{"formula": "Cd5Cu", "sg": "P4/mmm", "xc": "SCAN+rVV10", "remark": "doubtful: the k-mesh, or the interpolation on it, may be too coarse", "density of states within about 0.2 eV of the Fermi level [states/eV per atom]": 0.358}
{"formula": "simple cubic Si", "case": "(001) plane strained biaxially by +2.25%", "xc": "r2SCAN", "density of states within about 0.2 eV of the Fermi level [states/eV per atom]": 0.410, "mean Fermi velocity [10⁵ m/s]": 13.41}
{"formula": "Fe3Pd", "sg": "P2/m", "xc": "BEEF-vdW", "density of states within about 0.2 eV of the Fermi level [states/eV per atom]": 0.775, "mean Fermi velocity [10⁵ m/s]": 3.414, "spin polarisation near the Fermi level [%]": -65.39, "largest spin moment on one atom [μB]": 2.775}
{"formula": "LiRhSi2", "sg": "P4/nmm", "xc": "v2-sregTM", "density of states within about 0.2 eV of the Fermi level [states/eV per atom]": 0.271}